r2SCAN, from the Fermi surface run on Hf4TiAl3C7 in No. 156 finished: mean free-carrier plasma frequency ω_pl = 2.90 eV
r2SCAN, from the Fermi surface run on KCa3N12 in No. 191 finished: mean free-carrier plasma frequency ω_pl = 2.16 eV
r2SCAN+rVV10, from the Fermi surface run on Po2Te3 in No. 166 finished: mean free-carrier plasma frequency ω_pl = 9.38 eV
r2SCAN, from the Fermi surface run on Ba2BiCdO6 in No. 225 finished: mean free-carrier plasma frequency ω_pl = 2.71 eV
r2SCAN, from the Fermi surface run on Dy2Ni9Ga8 in No. 166 finished: mean free-carrier plasma frequency ω_pl = 3.05 eV
r2SCAN, from the Fermi surface run on AuZn2 in No. 189 finished: mean free-carrier plasma frequency ω_pl = 6.95 eV
PBEsol, from the Fermi surface run on W3O6(P2O7) in No. 189 finished: mean free-carrier plasma frequency ω_pl = 2.76 eV
r2SCAN, from the Fermi surface run on PdAu3H in No. 166 finished: mean free-carrier plasma frequency ω_pl = 7.67 eV
r2SCAN+rVV10, from the Fermi surface run on GeClF2 in No. 140 finished: mean free-carrier plasma frequency ω_pl = 4.19 eV
r2SCAN, from the Fermi surface run on Po2Te in No. 164 finished: mean free-carrier plasma frequency ω_pl = 7.25 eV
r2SCAN, from the Fermi surface run on MgCu4P2 in No. 166 finished: mean free-carrier plasma frequency ω_pl = 3.12 eV
r2SCAN, from the Fermi surface run on ZnGa3Al4 in P4/mmm finished: mean free-carrier plasma frequency ω_pl = 11.88 eV